Calculated properties

Calculations on AgHg2AlS4 (I-42m) with r2SCAN + spin-orbit coupling (remark: The undoped crystal's own electrons and holes change the coefficient by 10 μV/K or more up to 10¹⁹ per cm³ at 900 K, and the second set's often at heavier doping and lower temperature too. Those values, of which some even have their sign reversed, hang on the gap, and on giving electrons and holes the same relaxation time. r2SCAN usually makes a gap too narrow. HSE06 gives these bands a gap of 1.55 eV) yield an equilibrium electron-hole pair density of the undoped crystal at 600 K of 1.7e+16 per cm³ and an equilibrium electron-hole pair density of the undoped crystal at 900 K of 5e+17 per cm³.
With HSE06 + spin-orbit coupling, we obtain for K2PtTe2 (Immm) an equilibrium electron-hole pair density of the undoped crystal at 900 K of 3.7e+16 per cm³.
Calculations on CuIrSiS4 (Imma) with r2SCAN + spin-orbit coupling (remark: The undoped crystal's own electrons and holes change the coefficient by 10 μV/K or more up to 10¹⁸ per cm³ at 900 K, and the second set's often at heavier doping and lower temperature too. Those values hang on the gap, and on giving electrons and holes the same relaxation time. r2SCAN usually makes a gap too narrow. HSE06 gives these bands a gap of 2.05 eV) yield an equilibrium electron-hole pair density of the undoped crystal at 900 K of 4e+16 per cm³.
With r2SCAN + spin-orbit coupling, we obtain for DyIr3B2 (P6/mmm) (remark: The undoped crystal's own electrons and holes change the coefficient by 10 μV/K or more up to 10²¹ per cm³ at 300 K, up to 10²¹ at 600 K and up to 10²¹ at 900 K, and the second set's often at heavier doping and lower temperature too. Those values, of which some even have their sign reversed, hang on the overlap, and on giving electrons and holes the same relaxation time. r2SCAN can close a real gap. In the DFT code and without spin-orbit coupling, HSE06 gives these bands no gap) an equilibrium electron-hole pair density of the undoped crystal at 300 K of 2.5e+21 per cm³, an equilibrium electron-hole pair density of the undoped crystal at 600 K of 2.7e+21 per cm³ and an equilibrium electron-hole pair density of the undoped crystal at 900 K of 2.8e+21 per cm³.
With r2SCAN + spin-orbit coupling, we obtain for chalcopyrite lithium indium ditelluride an equilibrium electron-hole pair density of the undoped crystal at 900 K of 1.6e+15 per cm³.
Calculations on Ag3Sc3TiS8 (R-3m) with r2SCAN + spin-orbit coupling (remark: The undoped crystal's own electrons and holes change the coefficient by 10 μV/K or more up to 10¹⁹ per cm³ at 900 K, and the second set's often at heavier doping and lower temperature too. Those values hang on the gap, and on giving electrons and holes the same relaxation time. r2SCAN usually makes a gap too narrow. HSE06 gives these bands a gap of 1.61 eV) yield an equilibrium electron-hole pair density of the undoped crystal at 600 K of 7.3e+16 per cm³ and an equilibrium electron-hole pair density of the undoped crystal at 900 K of 2.7e+18 per cm³.
Calculations on Hf2SeS3 (P-3m1) with r2SCAN + spin-orbit coupling (remark: The undoped crystal's own electrons and holes change the coefficient by 10 μV/K or more up to 10¹⁸ per cm³ at 900 K, and the second set's often at heavier doping and lower temperature too. Those values hang on the gap, and on giving electrons and holes the same relaxation time. r2SCAN usually makes a gap too narrow. HSE06 gives these bands a gap of 1.44 eV) yield an equilibrium electron-hole pair density of the undoped crystal at 600 K of 5.4e+15 per cm³ and an equilibrium electron-hole pair density of the undoped crystal at 900 K of 3e+17 per cm³.
With HSE06 + spin-orbit coupling, we obtain for SiS (Cmc21) an equilibrium electron-hole pair density of the undoped crystal at 600 K of 1.4e+16 per cm³ and an equilibrium electron-hole pair density of the undoped crystal at 900 K of 3.8e+17 per cm³.